Si, hydrogen interstitial, charge 0, spin 1/2, about D3d symmetry, nucleus: Si with 4 Si at 2.35 to 2.36 Å, 4.15 Å from the atom with the most spin, mean of 6 alike by HSE06 (remark: this charge is never the stable one; probably depends on the cell's size; the isotropic part lacks core polarization) -> ²⁹Si A-tensor principal component of least magnitude -6.50 MHz, intermediate-magnitude principal value of the ²⁹Si hyperfine tensor -6.51 MHz, largest-magnitude principal component of A(²⁹Si) -6.69 MHz
4H-SiC (space group P63mc), O on C's site next to interstitial O, 4H polytype, charge +1, spin 1/2, on the hexagonal site of C, about Cs symmetry, nucleus: Si with 4 C at 1.86 to 1.89 Å, 2.97 Å from the atom with the most spin, mean of 2 alike by HSE06 (remark: this charge is never the stable one; the isotropic part lacks core polarization) -> ²⁹Si A-tensor principal component of least magnitude -25.2 MHz, intermediate-magnitude principal value of the ²⁹Si hyperfine tensor -25.8 MHz, largest-magnitude principal component of A(²⁹Si) -29.7 MHz